Calculated properties

## reaction Ru(CH3)Cp(CO)2* → Ru(cyclo[CCHCHCHCH])(CH3)(CO)2* + H* on Ru(0001) precovered with 6.3 CH3 per nm², surface cell area 1.59 nm²
r2SCAN+rVV10//rev-vdW-DF2 results
remark: the same calculation in rev-vdW-DF2 missed its lab check on clean surfaces' barriers; the layer rearranges into a higher form than its reference, and a lower one may exist; the search may have missed a lower arrangement of the layer; any barrier to entering the layer is left out
transition-state level on the energy profile, with the gas-phase reactant as zero: -1.10 eV

## SiHCl₃* → SiHCl₂* + Cl* on Si/Ti-terminated Ti₅Si₃(0001)
rev-vdW-DF2 results
remark: this method missed its lab check; the saddle has no imaginary mode on a rigid slab; the program warned about an electronic state; the barrier may be too low, as DFT didn't follow the whole path; it probably has a faster way to split
transition-state level on the energy profile, with the gas-phase reactant as zero: -2.57 eV

## reaction Si₃H₈* → SiH₃SiH₂* + SiH₃* on Si-terminated C54-TiSi₂(111) precovered with 4.4 CH₃CH(CH₃)O per nm², surface cell area 1.36 nm²
rev-vdW-DF2 results
remark: this method missed its lab check on clean surfaces' barriers; the layer has a lower arrangement that the search missed; the saddle has no imaginary mode on a rigid slab; the surface itself rearranges; counts from the reactant's rearranged layer; the top may be too high, as its layer is in a higher form than the reactant's; the search may have missed a lower arrangement of the layer
transition-state level on the energy profile, with the gas-phase reactant as zero: 2.11 eV

## reaction Cu(hfac)(cod)* → Cu(cyclo[CH2CH2CHCHCH2CHCHCH])(hfac)* + H* on Al-terminated θ-CuAl2(001) precovered with 15.9 Al per nm², 1.83 nm² cell, cod: 1,5-cyclooctadiene, hfac: hexafluoroacetylacetonate
optB88-vdW//rev-vdW-DF2 results
remark: the same calculation in rev-vdW-DF2 missed its lab check on clean surfaces' barriers
transition-state level on the energy profile, with the gas-phase reactant as zero: -1.70 eV
TS energy shift, covered minus clean surface, gas-referenced: 0.52 eV

## conversion of surface-bound H₂O₂ to surface-bound OOH and one H adatom on Rh(111) with acac preadsorbed at an areal density of 1.9 nm⁻², 1.57 nm² cell, acac: acetylacetonate
RPBE//rev-vdW-DF2 results
remark: any barrier to entering the layer is left out; only an estimate, as no saddle converged; a reactant or product has no intact minimum; further bonds break past the saddle
transition-state level on the energy profile, with the gas-phase reactant as zero: 0.61 eV

## dissociation of adsorbed SiCl₄ into SiCl₃* and Cl* on the Co/Si-terminated (100) surface of CoSi at an EtCp precoverage of 1.9 nm⁻², surface cell area 1.56 nm²
r2SCAN+rVV10//rev-vdW-DF2 results
remark: the same calculation in rev-vdW-DF2 missed its lab check on clean surfaces' barriers; any barrier to entering the layer is left out; DFT didn't follow the whole path; the slab's lower magnetic state isn't used
transition-state level on the energy profile, with the gas-phase reactant as zero: -0.11 eV

## chd* → cyclo[CH₂CHCHCHCHCH]* + H* on the (111) facet of Ir precovered with 6.8 Cl per square nanometre, 1.03 nm² cell, chd: 1,3-cyclohexadiene
rev-vdW-DF2 results
remark: this method missed its lab check on clean surfaces' barriers; the barrier may be too high, as the path starts above the reactants' lowest state; the layer rearranges into a higher form than its reference, and a lower one may exist; any barrier to entering the layer is left out
transition-state level on the energy profile, with the gas-phase reactant as zero: -0.73 eV

## elementary step Al(CH₃)₂Cl* → Al(CH₃)₂* + Cl* on the Cl-precovered (10.0 per nm²) Al-terminated Al₃Ti(110) surface, surface cell area 1.4 nm²
r2SCAN+rVV10//rev-vdW-DF2 results
remark: the same calculation in rev-vdW-DF2 missed its lab check on clean surfaces' barriers; the surface itself rearranges; counts from the reactant's rearranged layer; may include a further rebuilding of the surface
transition-state level on the energy profile, with the gas-phase reactant as zero: 2.64 eV

## elementary step SiI₃N(CH₃)₂* → SiI₂N(CH₃)₂* + I* on the Si-terminated (210) surface of HfSi (cell with b < c < a)
optB88-vdW//rev-vdW-DF2 results
remark: the same calculation in rev-vdW-DF2 missed its lab check; it probably has a faster way to split; further bonds break past the saddle
transition-state level on the energy profile, with the gas-phase reactant as zero: -2.47 eV

## SiH₂I₂* → SiHI₂* + H* on Br-precovered, Si-terminated tetragonal MoSi₂(112) (6.5 Br/nm²), surface cell area 1.24 nm²
r2SCAN+rVV10//rev-vdW-DF2 results
remark: the same calculation in rev-vdW-DF2 missed its lab check on clean surfaces' barriers; the layer has a lower arrangement that the search missed; the surface itself rearranges; the layer rearranges into a higher form than its reference, and a lower one may exist
transition-state level on the energy profile, with the gas-phase reactant as zero: 1.01 eV

## the reaction SiH3N(CH3)2* → N(CH3)2* + SiH3* on Si-terminated PtSi(011) (axes b < a < c) precovered with 3.8 CH2CHCH2 per nm², 1.58 nm² cell
optB88-vdW//rev-vdW-DF2 results
remark: the same calculation in rev-vdW-DF2 missed its lab check on clean surfaces' barriers; any barrier to entering the layer is left out
transition-state level on the energy profile, with the gas-phase reactant as zero: -0.28 eV

## SiHCl₃* dissociation to SiHCl₂* + Cl* on the (101̄2) face of Si-terminated NbSi₂ carrying 3.9 CH₃O per nm², surface cell area 1.53 nm²
r2SCAN+rVV10//rev-vdW-DF2 results
remark: the same calculation in rev-vdW-DF2 missed its lab check on clean surfaces' barriers; the path may rise further; only an estimate, as no saddle converged
transition-state level on the energy profile, with the gas-phase reactant as zero: -0.07 eV

## Al(CH₃CH(CH₂)CH₃)2(Cp)(a) → Al(CH₃CH(CH₂)CH₃)2(a) + Cp(a) on aluminum-terminated NiAl(100)
r2SCAN+rVV10//rev-vdW-DF2 results
remark: the same calculation in rev-vdW-DF2 missed its lab check; the barrier may be far too high, as the path may not begin at the reactant's lowest pose; the path may not begin at the reactant's pose
transition-state level on the energy profile, with the gas-phase reactant as zero: -1.68 eV

## reaction NiCp2* → Ni(Cp)* + (Cp)* on Ni/Si-terminated NiSi(111) precovered with 7.8 Ni per nm², surface cell area 1.54 nm²
RPBE//rev-vdW-DF2 results
remark: the top lies below the separated reactants or products
transition-state level on the energy profile, with the gas-phase reactant as zero: -1.05 eV

## reaction SiH4* → SiH3* + H* on Ni-terminated δ-Ni2Si(100) (axes b < a < c) precovered with 1.9 (EtCp) per nm², surface cell area 1.57 nm²
r2SCAN+rVV10//rev-vdW-DF2 results
remark: the same calculation in rev-vdW-DF2 missed its lab check on clean surfaces' barriers; any barrier to entering the layer is left out
transition-state level on the energy profile, with the gas-phase reactant as zero: -1.49 eV

## the reaction CH2CHNCCH2* → CH2CNCCH2* + H* on Co/Si-terminated CoSi2(110)
RPBE//rev-vdW-DF2 results
transition-state level on the energy profile, with the gas-phase reactant as zero: -0.71 eV

## HCOOH(a) → HCOO(a) + H(a) on the Mo(321) surface with a preadsorbed fluorine density of 10.8 atoms/nm², surface cell area 1.11 nm²
rev-vdW-DF2 results
remark: this method missed its lab check on clean surfaces' barriers; any barrier to entering the layer is left out
transition-state level on the energy profile, with the gas-phase reactant as zero: 0.06 eV

## SiH₃Cl* dissociation to SiH₂Cl* + H* on the (111) face of Si-terminated NiSi₂ carrying 7.8 CO per nm², surface cell area 1.15 nm²
rev-vdW-DF2 results
remark: this method missed its lab check on clean surfaces' barriers; the layer has a lower arrangement that the search missed; the surface itself rearranges; counts from the reactant's rearranged layer; the layer is metastable
transition-state level on the energy profile, with the gas-phase reactant as zero: 0.62 eV
TS energy shift, covered minus clean surface, gas-referenced: 0.39 eV

## SiClF₃* → SiF₃* + Cl* on F-precovered, Si-terminated tetragonal WSi₂(112) (9.6 F/nm²), surface cell area 1.24 nm²
RPBE//rev-vdW-DF2 results
remark: the barrier may be too high, as the path starts above the reactants' lowest state; the surface itself rearranges; the layer rearranges into a higher form than its reference, and a lower one may exist; may include a further rebuilding of the surface
transition-state level on the energy profile, with the gas-phase reactant as zero: 3.05 eV
TS energy shift, covered minus clean surface, gas-referenced: 2.24 eV

## the reaction Al(CH3)2Cl* → Al(CH3)2* + Cl* on Al/Sc-terminated Al3Sc(111) precovered with 3.0 (Cp) per nm², 2.03 nm² cell
optB88-vdW//rev-vdW-DF2 results
remark: the same calculation in rev-vdW-DF2 missed its lab check on clean surfaces' barriers; the saddle has no imaginary mode on a rigid slab; the surface itself rearranges; may include a further rebuilding of the surface
transition-state level on the energy profile, with the gas-phase reactant as zero: -0.70 eV

## H₂O* → OH* + H* on O-precovered, Si-terminated Mo₃Si(110) (17.7 O/nm²), surface cell area 1.35 nm²
optB88-vdW//rev-vdW-DF2 results
remark: the same calculation in rev-vdW-DF2 missed its lab check on clean surfaces' barriers; the layer has a lower arrangement that the search missed; the barrier may be far too high, as the path may not begin at the reactant's lowest pose; the surface itself rearranges; counts from the reactant's rearranged layer; the top may be too high, as its layer is in a higher form than the reactant's; may include a further rebuilding of the surface; only an estimate, as no saddle converged
transition-state level on the energy profile, with the gas-phase reactant as zero: 0.91 eV
TS energy shift, covered minus clean surface, gas-referenced: 0.55 eV

## the reaction AlH(CH3)2* → AlH(CH3)* + CH3* on Al-terminated Al3Ta(110) precovered with 17.9 Ta per nm², 1.4 nm² cell
r2SCAN+rVV10//rev-vdW-DF2 results
remark: the same calculation in rev-vdW-DF2 missed its lab check on clean surfaces' barriers; the barrier may be too high, as the path starts above the reactants' lowest state; further bonds break past the saddle
transition-state level on the energy profile, with the gas-phase reactant as zero: -3.92 eV
TS energy shift, covered minus clean surface, gas-referenced: -2.51 eV

## the reaction Si2H6* → 2 SiH3* on Si-terminated IrSi(011) (axes b < a < c) precovered with 2.5 CH2CHCH2 per nm², 1.57 nm² cell
r2SCAN+rVV10//rev-vdW-DF2 results
remark: the same calculation in rev-vdW-DF2 missed its lab check on clean surfaces' barriers; the path may rise further; any barrier to entering the layer is left out; only an estimate, as no saddle converged
transition-state level on the energy profile, with the gas-phase reactant as zero: -0.20 eV

## I loss from adsorbed AlI₃ to give AlI₂* and I* on the Al/Ir termination of IrAl(110) after preadsorption of 2.9 PF₃/nm², surface cell area 1.02 nm²
r2SCAN+rVV10//rev-vdW-DF2 results
remark: the same calculation in rev-vdW-DF2 missed its lab check on clean surfaces' barriers; the saddle has no imaginary mode on a rigid slab; the layer rearranges into a higher form than its reference, and a lower one may exist
transition-state level on the energy profile, with the gas-phase reactant as zero: -3.19 eV
TS energy shift, covered minus clean surface, gas-referenced: 0.40 eV

## reaction AlH2(EtCp)* → AlH(EtCp)* + H* on Al-terminated Ni2Al3(10-11)
RPBE//rev-vdW-DF2 results
remark: the top lies below the separated reactants or products
transition-state level on the energy profile, with the gas-phase reactant as zero: -1.27 eV

## the reaction Hf(CH3)2Cp2* → Hf(CH2)(CH3)Cp2* + H* on Hf/N-terminated HfN(100)
rev-vdW-DF2 results
remark: this method missed its lab check; the barrier may be too low, as DFT didn't follow the whole path
transition-state level on the energy profile, with the gas-phase reactant as zero: 0.01 eV

## dissociation of adsorbed SiF(CH₃)₃ into adsorbed Si(CH₃)₃ and F on Pt(111)
RPBE//rev-vdW-DF2 results
transition-state level on the energy profile, with the gas-phase reactant as zero: 2.13 eV

## the reaction H2O* → OH* + H* on Ru/Si-terminated CsCl-type RuSi(110) precovered with 13.4 O per nm², 0.97 nm² cell
r2SCAN+rVV10//rev-vdW-DF2 results
remark: the same calculation in rev-vdW-DF2 missed its lab check on clean surfaces' barriers; the layer has a lower arrangement that the search missed; the surface itself rearranges; the layer rearranges into a higher form than its reference, and a lower one may exist; may include a further rebuilding of the surface; any barrier to entering the layer is left out
transition-state level on the energy profile, with the gas-phase reactant as zero: 0.01 eV